Calculated properties

[GGA-PBEsol] La2CoNiN in P4/mmm, neutral Ni vacancy, 30-atom cell: mean density of states in a window of roughly ±0.4 eV centred on E_F = 0.668 states/eV per atom
[GAM] tetragonal intermetallic PdCu2In in P4/mmm, cobalt atom occupying a copper lattice site, sublattice concentration 1/16: mean density of states in a window of roughly ±0.4 eV centred on E_F = 0.432 states/eV per atom, DOS spin polarization near E_F = -15.80 %, net spin magnetization integrated over the cell = 1.289 μB, max. atomic spin moment m_s = 1.653 μB
[GGA-PBEsol] inverse Heusler CoGeMn2 in F-43m, lead atom occupying a germanium lattice site, sublattice concentration 1/8 (remark: doubtful: the average over energy may be far from the value at the Fermi level itself, and can even change the other way): mean density of states in a window of roughly ±0.4 eV centred on E_F = 0.775 states/eV per atom, DOS spin polarization near E_F = 59.74 %
[HSE12] MAX-phase CGaTi2, tungsten atom occupying a titanium lattice site, sublattice concentration 1/16: mean density of states in a window of roughly ±0.4 eV centred on E_F = 0.226 states/eV per atom